ferroelectric orthorhombic (Pca2_1) Hf0.75Zr0.25O2 with 4.69% uncompensated oxygen vacancies (per O site), stress-free, one Hf24Zr8O61 SQS, homogeneous ferroelectric reversal, oxygen shifting across the cation planes via the Pbcm phase
functional: DFT-PBEsol
remark: the same calculation in r2SCAN+rVV10 missed its lab check; real films switch at far lower fields
Ec (intrinsic, max. path slope, forward): 15.3 MV/cm
intrinsic Ec from the steepest slope of the path (backward): 14.1 MV/cm

polar orthorhombic HfO2 (No. 29) with Al on 6.25% of cation sites, filling adjacent cation planes perpendicular to the b axis one after another, and compensating vacancies on 1.56% of O sites, zero stress, Hf30Al2O63 supercell, homogeneous switching with the polar and spacer layers exchanging roles
functional: r²SCAN+rVV10
remark: this method missed its lab check; another path to the same state is lower; real films switch at far lower fields
Ec (intrinsic, max. path slope, forward): 13.7 MV/cm
intrinsic Ec from the steepest slope of the path (backward): 11.8 MV/cm

polar o-HfO2 with 25% of the cations replaced by Ti, stress-free, one Hf24Ti8O64 SQS, homogeneous ferroelectric reversal, oxygen shifting across the cation planes via the Pbcm phase
functional: r²SCAN+rVV10
remark: this method missed its lab check; real films switch at far lower fields
Ec (intrinsic, max. path slope, forward): 14.2 MV/cm
intrinsic Ec from the steepest slope of the path (backward): 14.2 MV/cm

wurtzite AlN doped with 33.3% Lu on the cation sites, biaxially strained (+3%) (0001) film, single Al32Lu16N48 SQS, coherent polarization reversal through the layered hexagonal phase
functional: r²SCAN+rVV10
remark: this method missed its lab check; real films switch at far lower fields
Ec (intrinsic, max. path slope, forward): 16.9 MV/cm
intrinsic Ec from the steepest slope of the path (backward): 16.9 MV/cm

Hf0.5Zr0.5O2:Mg (Pca2₁, 3.12% cation-site substitution, 1.56% of O sites vacant for charge balance), Zr16Hf15MgO63 SQS (one configuration), (001) film strained biaxially by -3%, collective polarization reversal, o-t-o path
functional: DFT-PBEsol
remark: the same calculation in r2SCAN+rVV10 missed its lab check; real films switch at far lower fields
Ec (intrinsic, max. path slope, forward): 11.1 MV/cm
intrinsic Ec from the steepest slope of the path (backward): 10.2 MV/cm

ZrO2:Sc (Pca2₁, 6.25% cation-site substitution, 1.56% of O sites vacant for charge balance), stress-free, one Zr30Sc2O63 SQS, homogeneous ferroelectric reversal, oxygen shifting across the cation planes via the Pbcm phase
functional: r²SCAN+rVV10
remark: this method missed its lab check; real films switch at far lower fields
Ec (intrinsic, max. path slope, forward): 14.7 MV/cm
intrinsic Ec from the steepest slope of the path (backward): 14.4 MV/cm

polar orthorhombic (Pca21) ZrO2, (001) film, +3% biaxial strain, homogeneous switching with exchange of the polar and spacer layers
functional: DFT (LDA)
remark: the same calculation in r2SCAN+rVV10 missed its lab check; real films switch at far lower fields
Ec (intrinsic, max. path slope, forward): 35.9 MV/cm
intrinsic Ec from the steepest slope of the path (backward): 32.5 MV/cm

ferroelectric orthorhombic (Pca2_1) HfO2 with 3.12% uncompensated oxygen vacancies (per O site), zero stress, Hf32O62 supercell, homogeneous switching with the polar and spacer layers exchanging roles
functional: r²SCAN+rVV10
remark: this method missed its lab check; another path to the same state is lower; real films switch at far lower fields
Ec (intrinsic, max. path slope, forward): 19.0 MV/cm
intrinsic Ec from the steepest slope of the path (backward): 16.8 MV/cm

magnesium- and zirconium-codoped wurtzite GaN, with 25% and 25% of cation sites occupied, respectively, stress-free, single Ga24Mg12Zr12N48 special quasirandom structure, collective polarization reversal through the hexagonal-BN-like intermediate
functional: DFT (LDA)
remark: the same calculation in r2SCAN+rVV10 missed its lab check; real films switch at far lower fields
Ec (intrinsic, max. path slope, forward): 10.7 MV/cm
intrinsic Ec from the steepest slope of the path (backward): 11.7 MV/cm

ZrO2:Sb (Pca2₁, 6.25% cation-site substitution, 1.56% of O sites vacant for charge balance), zero stress, single Zr30Sb2O63 SQS cell, homogeneous polarization switching with polar and spacer layers interchanged
functional: DFT (LDA)
remark: the same calculation in r2SCAN+rVV10 missed its lab check; real films switch at far lower fields
Ec (intrinsic, max. path slope, forward): 10.8 MV/cm
intrinsic Ec from the steepest slope of the path (backward): 7.0 MV/cm

Hf0.5Zr0.5O2:Fe (Pca2₁, 12.5% cation-site substitution, 3.12% of O sites vacant for charge balance), stress-free, one Hf14Zr14Fe4O62 SQS, homogeneous ferroelectric reversal, oxygen shifting across the cation planes via the Pbcm phase
functional: r²SCAN+rVV10
remark: this method missed its lab check; includes an atom's hop to another site; an electronic state is unsure; real films switch at far lower fields
Ec (intrinsic, max. path slope, forward): 14.9 MV/cm
intrinsic Ec from the steepest slope of the path (backward): 12.6 MV/cm

oxygen-deficient wurtzite Zn0.67Mg0.33O (6.25% of O sites vacant, no charge compensation), stress-free, single Zn32Mg16O45 special quasirandom structure, collective polarization reversal through the hexagonal-BN-like intermediate
functional: DFT-PBEsol
remark: the same calculation in r2SCAN+rVV10 missed its lab check; real films switch at far lower fields
Ec (intrinsic, max. path slope, forward): 12.7 MV/cm
intrinsic Ec from the steepest slope of the path (backward): 12.9 MV/cm

polar o-HfO2 with 6.25% of the cations replaced by Si, (111) film, 0% biaxial strain, Hf30Si2O64 SQS cell, homogeneous polarization switching via Pbcm with O crossing the cation planes
functional: DFT (LDA)
remark: the same calculation in r2SCAN+rVV10 missed its lab check; real films switch at far lower fields
Ec (intrinsic, max. path slope, forward): 21.1 MV/cm
intrinsic Ec from the steepest slope of the path (backward): 22.5 MV/cm

ZrO2:Ba (Pca2₁, 3.12% cation-site substitution, 1.56% of O sites vacant for charge balance), biaxially strained (+1%) (001) film, single Zr31BaO63 SQS, coherent polarization reversal by exchange of the polar and nonpolar spacer layers
functional: r²SCAN+rVV10
remark: this method missed its lab check; real films switch at far lower fields
Ec (intrinsic, max. path slope, forward): 12.3 MV/cm
intrinsic Ec from the steepest slope of the path (backward): 8.5 MV/cm

polar orthorhombic (Pca21) Hf0.5Zr0.5O2 with La on 6.25% of the cation sites and compensating vacancies on 1.56% of the O sites, (111) film at +1% biaxial strain, one quasi-random Hf15Zr15La2O63 cell, uniform polarization reversal with oxygen crossing the cation planes, through Pbcm
functional: DFT (r2SCAN)
remark: the same calculation in r2SCAN+rVV10 missed its lab check; real films switch at far lower fields
Ec (intrinsic, max. path slope, forward): 17.6 MV/cm
intrinsic Ec from the steepest slope of the path (backward): 16.5 MV/cm

polar orthorhombic HfO2 (space group Pca2_1) with 3.12% of the cations replaced by Gd and 3.12% by Ta, σ = 0, Hf30GdTaO64 SQS (one configuration), homogeneous P reversal through P4_2/nmc
functional: DFT-PBEsol
remark: the same calculation in r2SCAN+rVV10 missed its lab check; real films switch at far lower fields
Ec (intrinsic, max. path slope, forward): 16.6 MV/cm
intrinsic Ec from the steepest slope of the path (backward): 16.8 MV/cm